At the DFT (PBE) level, a (111)-oriented surface of gold (Au) (Fm-3m, no. 225) (film thickness 18.8 Å) shows a DOS near EF (about ±0.2 eV) of 0.294 states/eV per atom.
At the DFT (PBEsol) level, the neutral point defect V_Ta in hexagonal tantalum diboride (24-atom host supercell, B-rich regime) (remark: doubtful) shows an energy of formation of -0.94 eV.
According to revPBE+D3(BJ), the neutral point defect V_Ag (next to 1 Bi, 3 In and 10 Li) in Li4Ag2InBi (R3m, no. 160) (pure-element reservoirs, 32-atom supercell) (remark: doubtful: it includes the strain energy of another functional's geometry) has an energy of formation of 1.33 eV.
At the PET-MAD-S 1.6 (machine-learned potential) level, Hf4ZrTiN4 (Pm, no. 6) shows a G_Hill of 98.89 GPa, a polycrystalline Young's modulus (Hill) of 250.2 GPa, an ω_max(Γ) of the simulation cell of 538.6 cm-1, an excess enthalpy over a mechanical mixture of P2/m Hf2ZrN2 and P2/m Hf2TiN2 of 10.30 meV/atom, a Poisson's ratio νH in the Hill approximation of 0.265 and a longitudinal acoustic velocity (polycrystalline average) of 5.279 km/s.
According to DFT (PBEsol), a (010)-oriented surface of SiGe2N4 (P21/m, no. 11) (film thickness 6.0 Å) has an average nearest-neighbor distance ⟨dNN⟩ of 1.726 Å, a height difference between the highest and lowest nuclei in the film of 5.090 Å and a shortest interatomic contact of 1.627 Å.
At the vdW-DF-cx level, HfSn2GeO8 (Immm) shows a mean atomic volume of 12.0 Å³ per atom.
According to r2SCAN meta-GGA, a neutral As interstitial in Al4P3As (Cm) (48-atom cell) has a greatest distance moved by any host atom of 1.008 Å.
At the DFT (PBE) level, Cu3Ni (Pm-3m, no. 221) (remark: doubtful) shows a DOS near EF (about ±0.4 eV) of 0.584 states/eV per atom.